{"formula": "cubic copper (Cu)", "sg": "Fm3̄m, No. 225", "case": "Cᵢ, most stable site, C next to 6 Cu, C taken from CH4 with release of H2", "xc": "r2SCAN+rVV10 on rescaled r2SCAN geometries", "remark": "the same calculation in r2SCAN missed its lab check on heats of solution", "solution energy without ZPE correction [eV]": 3.88, "dissolution energy with r2SCAN zero-point correction [eV]": 3.32}
{"formula": "dissociative attachment process e + SiBrI₃ → Br + SiI₃⁻ in the gas phase", "xc": "B2GP-PLYP-D3(BJ)//ωB97X-D3(BJ)", "remark": "not checked against measurements", "thermodynamic threshold (T = 0 K) [eV]": 0.37}
{"formula": "aqueous cleavage of the Ga-O bond of [Ga(OH)3-OSi(OH)3]⁻ (a cluster model of a silicate of Ga) by HF with H3O⁺", "case": "3 further explicit waters, etchant at 1 mol/L, its parts already together, a path on which the metal first binds the new group", "xc": "r2SCAN-D4/SMD//B3LYP-D4", "remark": "this method missed its lab check; includes the metal's uptake of water; the metal may hold too few waters; forms with a further bridge, which can be much lower, were left out", "ΔG of the reactant complex vs. separated reactants (25 °C) [kJ/mol]": -47.1, "free energy of the Ga–F bond-forming transition state TS1 relative to the isolated reactants at 25 °C [kJ/mol]": -22.3, "Gibbs free energy of the first intermediate (bond intact, new non-water ligand on the metal) relative to the separated reactants at 25 °C [kJ/mol]": -58.5, "free energy of the hydrogen-transfer transition state TS2 with respect to the isolated reactants at 25 °C [kJ/mol]": -53.3, "Gibbs free energy change at 25 °C from the separated reactants to the second intermediate, with the bond intact and a new non-water ligand on the metal center [kJ/mol]": -50.0, "ΔG(TS3, Ga–O cleavage) vs. separated reactants at 25 °C [kJ/mol]": -32.6}
{"formula": "free-standing (001) slab of tetragonal (P42/nmc) Hf₀.₅Zr₀.₅O₂ with 6 cation layers", "case": "indexed on a 3.6 × 3.6 × 5.2 Å cell, Hf and Zr in alternate planes, with 3 H2O taken up on each face per 26 Å² cell", "xc": "r2SCAN on r2SCAN+rVV10 geometries", "remark": "not checked against measurements; the film left that phase as it relaxed, and what it became depends on the search", "slab energy in excess of the bulk crystal and free H₂O at 0 K, divided by the total area of both surfaces [J m-2]": -0.650, "excess energy over the bulk monoclinic (P21/c) polymorph and free H₂O molecules at 0 K [meV per cation]": -59.8}